r²SCAN+D3(BJ) run on C3Se2Cl4 (P21/m), neutral Cl vacancy (site 3 of 3), 36-atom cell finished: total magnetic moment per cell = 1 μB, maximum spin magnetic moment on a single atom = 0.376 μB
HISS run on Al3NiRh2 (P4/mmm), (110) facet, 8.4 Å thick (remark: doubtful: it includes the strain energy of another functional's geometry) finished: surface energy γ = 1.96 J m-2
PBEsol run on LaPtSi2 (C2/c), Ge substituting for Si (3-fold site), 1 in 16 finished: substitutional energy = 0.04 eV
HSE06 run on In2NZr4 (I4_1/amd), Ta at the Zr position (14-fold site), site fraction 1/16 finished: DOS near E_F (about ±0.4 eV) = 0.419 states/eV per atom
rMS-RPBEl run on CoSe (R-3m), sheet, 1 monolayer finished: electron work function = 4.28 eV
SevenNet-l3i5 (machine-learned potential) run on Ga3AlP3Sb (Amm2), neutral Sb-on-Al antisite, 32-atom cell, from the pure elements finished: formation energy = 1.66 eV
r2SCAN run on ZrAu6Ag (C2/m), neutral Zr vacancy, 32-atom cell finished: DOS near E_F (about ±0.4 eV) = 0.383 states/eV per atom
PBEsol run on ordered Hg0.5Zn0.5O (R-3m), (10-10) facet, 5.5 Å thick finished: surface energy γ = 0.56 J m-2
HSE06 run on hexagonal Si2W (P6_222), Ru at the Si position, with 5.56% ruthenium finished: computed ε(lowest unoccupied) − ε(highest occupied) = 0.000 eV
PET-OMat-S (machine-learned potential) run on Pt2NiAgCu8 (P2/m), neutral Cu-on-Pt antisite, 24-atom cell, from the pure elements finished: formation energy = 0.43 eV
HSE06 run on S5Sc5Se (P-1) finished: DOS near E_F (about ±0.4 eV) = 0.303 states/eV per atom
LDA run on Mo2Se2Te4V (P3m1), neutral Se on the Te site (site 1 of 4), vs. pure elements, 36 atoms/cell (remark: doubtful: it includes the strain energy of another functional's geometry) finished: formation energy = -0.54 eV
r²SCAN+D3(BJ) run on HfSe8SnZr2 (P-3m1), vanadium at the Sn position, site fraction 1/4 (remark: doubtful: the moment doesn't fit the electron count, so bands are partly filled on this k-mesh) finished: total magnetic moment per cell = 1.222 μB, maximum spin magnetic moment on a single atom = 1.445 μB
r2SCAN run on AgAl7La2 (P-4m2) finished: DOS near E_F (about ±0.4 eV) = 0.328 states/eV per atom
PBEsol run on K6Na6BiSb3 (Cm) finished: cell volume per atom = 35.3 Å^3/atom
r2SCAN run on AuCa2Pd (P4/mmm), neutral H interstitial, 32-atom simulation cell finished: DOS near E_F (about ±0.4 eV) = 0.447 states/eV per atom
MACE-MPA-0 (machine-learned potential) run on Al2GeTe (I-42d) finished: Voigt–Reuss–Hill shear modulus = 21.85 GPa, modulus of elasticity (Hill average) = 57.32 GPa, elastic stiffness coefficient c11 = 70.70 GPa, elastic stiffness coefficient c12 = 43.05 GPa, elastic stiffness coefficient c13 = 40.43 GPa, elastic stiffness coefficient c33 = 67.03 GPa
r²SCAN+D3(BJ) run on Mg2GeO4 (Fd-3m), Pt substituting for Ge, 1 in 8 finished: total magnetic moment per cell = 2 μB, maximum spin magnetic moment on a single atom = 0.950 μB
LDA run on CoF6In (R-3) finished: DOS near E_F (about ±0.4 eV) = 0.564 states/eV per atom, spin polarization P close to the Fermi level = -79.62 %, maximum spin magnetic moment on a single atom = 3.036 μB
PBEsol run on Pd6Au3In2Sb (Immm), (001) surface, 19.3 Å film finished: DOS near E_F (about ±0.2 eV) = 0.459 states/eV per atom
LDA run on ordered ScSe0.2S0.8 (R-3m), Te at the Se position, site fraction 1/4 finished: DOS near E_F (about ±0.4 eV) = 0.558 states/eV per atom
DD-RSH-CAM run on 2H-AlCuO2, Na at the Cu position, with 25% sodium finished: computed largest energy gap near the Fermi level = 4.542 eV, computed ε(lowest unoccupied) − ε(highest occupied) = 4.542 eV
r2SCAN run on 1T-PdTe2, Co at the Pd position, site fraction 1/9 finished: substitutional energy = 0.57 eV
HSE06 run on CaIn4MgNi2 (Amm2), (010) facet, 8.4 Å thick (remark: doubtful: it includes the strain energy of another functional's geometry) finished: surface energy γ = 1.03 J m-2
optPBE-vdW run on Se3Ti2 (R-3c), (10-11) facet, 5.2 Å thick finished: conduction band minimum below the vacuum level = 4.86 eV
r2SCAN run on w-AlN, vanadium at the Al position, site fraction 1/36 finished: unit-cell edge length a = 3.114 Å, unit cell dimension c = 4.981 Å, average distance from the impurity site to the 4 nearest atoms = 1.976 Å, ΔV/V (per-atom volumes) = 0.473 %
HSE06 run on alpha-LiNbO6W finished: computed largest energy gap near the Fermi level = 3.877 eV, computed ε(lowest unoccupied) − ε(highest occupied) = 3.877 eV
mBEEF run on As2B2GaSb (Imm2), (100) facet, 5.3 Å thick finished: DOS near E_F (about ±0.2 eV) = 0.068 states/eV per atom
r2SCAN run on Al6Mn (Cmcm), Li at the Mn position, site fraction 1/4 finished: unit-cell edge length a = 7.482 Å, b lattice parameter = 6.513 Å, unit cell dimension c = 8.724 Å, average distance from the impurity site to the 10 nearest atoms = 2.616 Å, ΔV/V (per-atom volumes) = 1.620 %
r2SCAN run on CuInGa4Se8 (P-42m) finished: unit-cell edge length a = 5.493 Å, unit cell dimension c = 11.45 Å
r2SCAN run on ordered Pb3SnSe3.5Te0.5 (Pm), neutral Sn on the Pb site (site 3 of 6), 32-atom simulation cell finished: average outward relaxation of the first-neighbor shell around the defect = -0.039 Å, largest displacement magnitude among host-lattice atoms = 0.086 Å
MS0 run on Co7Ge6Zr4 (Im-3m), neutral missing Co atom (4-fold site), vs. pure elements, 34 atoms/cell (remark: doubtful: it includes the strain energy of another functional's geometry) finished: formation energy = 1.76 eV